Calculated properties

Task: estimate the ωB97M-V//ωB97X-D3(BJ) result for gaseous C6H5S (SMILES [S]c1ccccc1) (remark: not checked against measurements; a ground state's spin is unsure).
Answer: adiabatic ionisation potential (AIP) 8.41 eV

Q: What does RPBE//rev-vdW-DF2 give for the reaction Ru(cymene)* → Ru* + cymene* on Ru(10-15) (cymene: p-cymene) (remark: DFT didn't follow the whole path; an earlier saddle may be higher)?
A: The energy barrier for the surface reaction from the adsorbed initial state is 1.26 eV.